At the optB88-vdW on rev-vdW-DF2 geometries level, an ordered monolayer of the sulfonic acid C10H5F17O3S (R-SO3H → RSO3* + ½ H2, R = 1H,1H,2H,2H-perfluorodecyl) on Au(111) (clean surface) (molecules packed at 2.75 per nm², 1 to a cell) (remark: this kind of calculation missed its lab check; such changes were mostly too negative; noisy by about 0.05 eV; without the herringbone reconstruction) shows a coating-induced work function change of 0.72 eV. According to LAK on r2SCAN geometries, an O atom (bonded to 3 In; 2.79 Å from the defect) at an O vacancy (charge +2; the missing O was bonded to 4 In; nearest metals In at 2.0 Å, In at 2.6 Å, In at 2.6 Å, In at 2.7 Å and In at 3.6 Å) in a-InGaZnO (In:Ga:Zn = 4:1:1) (remark: such values missed their lab check; a learned potential made the glass; includes a lasting rearrangement of the glass) has a ¹⁷O quadrupolar coupling constant C_Q of 4.23 MHz. At the r2SCAN level, GaN (wurtzite), Zn content 25% and Ge content 25% of cation sites (cell and ions relaxed to zero stress, one Ga24Zn12Ge12N48 SQS cell, single ferroelectric domain) (remark: the same calculation in r2SCAN+rVV10 missed its lab check) shows a d33 of 2.3 pm/V, a d31 of -1.2 pm/V, a d15 of -2.9 pm/V and a d33,f with in-plane substrate clamping, along c of 1.69 pm/V. According to PBEsol, the tetragonal (P42/nmc) phase of ZrO2 doped with Tb on 12.5% of cation sites, with 3.12% of the O sites vacant for charge compensation (fully relaxed, single Zr28Tb4O62 SQS) (remark: the same calculation in r2SCAN+rVV10 missed its lab check) has an εr^S (static, mean) of 37.9, a smallest principal value of εr^S (static) of 30.9, an intermediate principal static dielectric constant (strain-clamped) of 37.0 and a maximum principal value of the clamped static dielectric tensor (constant strain) of 45.6. According to r2SCAN, an O atom (bonded to 1 Ga and 2 Zn at 1.82 to 1.92 Å) in amorphous Ga-Zn oxide (Ga:Zn = 1:2) (defect-free, quenched sample 7) (remark: such values missed their lab check; a learned potential made the glass) has a ¹⁷O quadrupolar coupling constant C_Q of 5.69 MHz and an EFG asymmetry parameter η of 0.24. According to rev-vdW-DF2//r2SCAN+rVV10, the etch step (*N)2Si(OH)2 + H2O(g) → (*N)Si(OH)3 + *NH (H2O breaking the Si-N back bond; once the site has reacted with 1 H2O; the site also has a dative bond to *NH2) on β-Si3N4(0001) (OH: 6.0 nm⁻², NH: 6.0 nm⁻²) (1.50 nm² surface cell) (remark: not checked against measurements; includes the relief of any strain from the step before; other bonds change too; the surface is metastable, as it has a lower form) has a reaction energy ΔEr (product relative to isolated reactants) of -1.53 eV. At the r2SCAN level, an O atom (bonded to 1 In and 2 Ga; 2.75 Å from the defect) at an O vacancy holding one H (charge -1; as H on metal; the missing O was bonded to 2 Ga; nearest metals Ga at 1.4 Å, Ga at 1.7 Å, Ga at 2.6 Å, In at 2.9 Å and In at 3.5 Å) in amorphous InGaO_x (In/Ga = 1/2) (remark: such values missed their lab check; a learned potential made the glass; metals trap two of the electrons, and in HSE06 such forms are almost never as stable as charge +1) shows a ¹⁷O quadrupolar coupling constant C_Q of 5.31 MHz and an EFG asymmetry parameter η of 0.55. At the HSE06 level, Hf on Al's site next to Zr on Al's site in wurtzite AlN (P63mc) (charge 0, spin 1, about Cs symmetry, nucleus: Al with 4 N at 1.82 to 1.90 Å, 3.22 Å from the atom with the most spin, mean of 2 alike) (remark: the ground state is unsure) shows an e²qQ/h of ²⁷Al of 2.97 MHz, an EFG asymmetry parameter η of 0.81, a Voronoi spin population of the atom of 0.015 electrons, a l = 0 projected spin population in the atom's PAW sphere of 0.003 electrons, a PAW-sphere p spin population of the atom of 0.005 electrons and a Nd↑ − Nd↓ in the atom's PAW sphere of 0.002 electrons. According to r2SCAN on HSE06 geometries, a complex of a copper interstitial defect and strontium at the hafnium position (Cu_i–Sr_Hf) in monoclinic HfO2 (charge 0, spin 1/2, about C1 symmetry, nucleus: O with 1 Cu at 1.92 Å and 3 Hf at 2.13 to 2.20 Å, 1.92 Å from the atom with the most spin) (remark: in a test radical the isotropic part was over 25% off the all-electron value) has an isotropic ¹⁷O HFCC of -38.1 MHz and an anisotropic ¹⁷O hyperfine coupling constant b (A∥ = a + 2b) of -19.0 MHz. At the (RPA+rSE)@PBEsol//r2SCAN+rVV10 level, the reaction H(surface) + HBr(g) → Br(surface) + H2(g) on (2×1)-reconstructed Ge(100) with one H on every dimer atom after H→Br exchange of 6.3 per nm² (1.28 nm² surface cell) (remark: r2SCAN+rVV10 missed its lab check on metals) shows an average reaction energy from zero to this coverage of -0.88 eV. At the LC-ωPBE-D3(BJ)/SMD//B3LYP-D4 with no outer waters level, the aqueous conversion of [Ce(C4H5NO4)(H2O)6]⁺ (tricapped trigonal prismatic, doublet, ligand bound by 1 amine N and 2 carboxyl O) to [Ce(C4H6NO4)(OH)(H2O)5]⁺ (capped octahedral, doublet, ligand bound by 1 carboxyl O, protonated at amine N) (balanced by liquid water; ligand, in any protonation state: iminodiacetate) (remark: not checked against measurements; a structure keeps a stray imaginary mode) shows a standard Gibbs free energy change at 25 °C of 37.8 kJ mol⁻¹. At the r2SCAN+rVV10//rev-vdW-DF2 level, CH3CH2I adsorbed on Mo(110) precovered with 1.1 PhMe per nm² (surface cell area 1.75 nm²) (remark: the same calculation in rev-vdW-DF2 missed its lab check on clean surfaces) shows an E_ads (negative if bound) of -1.43 eV.